DFT results

| Compound | Case | Method | Remark | Energy of substitutional Ca above the most favourable Ca configuration there [eV] | Relative energy of the substitutional Ca–vacancy pair on Rh sites, referenced to the most stable Ca state there [eV] |
|---|---|---|---|---|---|
| Ca diffusion along the coincidence interface of Rh(111) with Al-terminated α-Al2O3(0001) | matched at 3:1 surface cells, rotated by 30°, Al2O3 strained by -2.2% and -2.2% | RPBE | the same calculation in r2SCAN missed its lab check; an idealized interface; the cell's two interfaces act on each other across the thin layer | 0.14 | 0.00 |